First-principles data

lanthanum yttrium gallium oxide LaYGa₂O₆ (space group I4₁, no. 80) by r²SCAN => formation energy -3.0 eV/atom
In₂GeO₂ (space group C2/m, no. 12) by r²SCAN => magnetic moment 0.0 μB/atom
zinc manganese tin oxide Zn₂MnSnO₆ (space group R3̄m, no. 166) by r2SCAN+U+rVV10 (remark: the magnetic order is undecided) => magnetic moment 0.3 μB/atom
mercury tungsten iodide HgWI₆ (space group P1̄, no. 2) by r2SCAN+rVV10 => density 6.01 g/cm³, energy above competing phases 25 meV/atom, cohesive energy 2.42 eV/atom
LuFe2CrO6 (space group P1) by r2SCAN+U => formation energy -2.4 eV/atom
beta-cristobalite AlPO4 (space group F-43m) by r²SCAN => density 1.93 g/cm³, energy above competing phases 26 meV/atom, cohesive energy 5.89 eV/atom [measured: AlPO4 (berlinite, hexagonal, P3121): density = 2.618 g/cm³ (X-ray)]
Sn2Sb2O5 (space group C2221) by r²SCAN => density 6.40 g/cm³, energy above competing phases 45 meV/atom, cohesive energy 4.33 eV/atom, states at Fermi level 0.02 per eV per atom
CaPd₂O₂(SeO₄) (space group P1̄, no. 2) by r²SCAN => density 5.26 g/cm³, energy above competing phases 51 meV/atom, cohesive energy 4.26 eV/atom
La3AgO5 (space group C2/m) by r²SCAN => formation energy -3.1 eV/atom
manganese cobalt germanide Mn₃CoGe (space group P2₁3, no. 198) by r²SCAN => bulk modulus 119 GPa
copper hafnium oxide Cu₂HfO₄ (space group P1̄, no. 2) by r²SCAN => volume 11 Å³/atom
Nd-Zn compound NdZn₁₁ (space group I4₁/amd, no. 141) by r²SCAN (remark: 4f moments left out) => magnetic moment 0.0 μB/atom
CsFeSiO₄ (space group Imm2, no. 44) by r²SCAN => formation energy -2.4 eV/atom
silver scandium zirconium telluride Ag₃ScZrTe₅ (space group C2/m, no. 12) by r²SCAN => magnetic moment 0.0 μB/atom
barium iron telluride BaFeTe₃ (space group P1̄, no. 2) by r²SCAN => density 5.41 g/cm³, energy above competing phases 219 meV/atom, cohesive energy 3.40 eV/atom
TiTcO4 (space group P-421m) by a test of r2SCAN+U's magnetic order (no splitting calculated) (remark: not an altermagnet) => mean altermagnetic splitting in HSE06 0.000 eV
copper indium gallium oxide CuIn₂GaO₅ (space group P6̄m2, no. 187) by r²SCAN => formation energy -1.7 eV/atom
Hf-Ti-Co-Sn compound Hf₂Ti₃Co₈Sn₃ (space group Pm3̄m, no. 221), double counting: fixed, bands: r2scan, kelvin: 600 by r2SCAN+DMFT at 600 K with a fixed double counting, paramagnetic => paramagnet's gap by DMFT 0.0 eV, paramagnet's largest lasting local moment along one axis by DMFT 0.39 μB, largest instantaneous local moment along one axis by DMFT 1.55 μB
sodium molybdenum oxide NaMo₂O₄ (space group C2/c, no. 15) by r2SCAN+U => bulk modulus 116 GPa
K₄CaRhNb₄O₁₅ (space group P4/m, no. 83) by SCAN => formation energy -2.6 eV/atom
ScSb₃Te₆ (space group P2₁/m, no. 11) by r2SCAN+rVV10 => calculated least direct gap 0.63 eV
barium lanthanum vanadium oxide BaLaV₂O₆ (space group P4/mmm, no. 123), (2 0 1)-oriented surface by r²SCAN => surface energy 1.2 J/m2
lithium copper oxide LiCu₃O₄ (space group C2/m, no. 12) by r2SCAN+U => largest altermagnetic splitting 0.47 eV, mean altermagnetic splitting 0.068 eV, lead of the best altermagnetic order over the best other 0.0 meV per magnetic atom
zirconium oxide Zr₃O (space group P6/mmm, no. 191), (101̄0)-oriented surface by GGA-PBEsol => surface energy 1.6 J/m2
ScMgCCl (space group P6₃mc, no. 186) by r²SCAN => density 2.89 g/cm³, energy above competing phases 20 meV/atom, cohesive energy 4.79 eV/atom
SmMo2Fe10 (space group Immm) by r²SCAN => volume 14 Å³/atom
Sr-Ru compound Sr₅Ru₃ (space group Pmmm, no. 47) by r²SCAN => density 4.47 g/cm³, cohesive energy 3.30 eV/atom, states at Fermi level 0.57 per eV per atom
Th-Ni-Al compound ThNi₂Al₃ (space group P6/mmm, no. 191), (112̄1)-oriented surface, without spin polarization by r²SCAN => surface energy 1.7 J/m2
praseodymium manganese cobalt carbide Pr₂MnCoC₂ (space group P4₂/mcm, no. 132) by r²SCAN (remark: 4f moments left out) => magnetic moment 0.0 μB/atom
strontium cobalt palladium arsenide SrCoPdAs₂ (space group I4̄m2, no. 119) by r²SCAN => magnetic moment 0.0 μB/atom
VOF (space group P1) by r2SCAN+U => density 4.39 g/cm³, energy above competing phases 58 meV/atom [measured: VOF (rutile, P42/mnm): density = 4.41 g/cm³ (X-ray density, X-ray cell)]
alpha-P₃N₅ (space group C2/c, no. 15) by HSE => calculated band gap 5.1 eV [measured: P3N5 (amorphous): optical gap = 5.1 eV (film, approximate value)]